We ran optB88-vdW on C26H26S2 (P-1) (remark: doubtful) and found that its CBM effective mass is 3.41 m_e.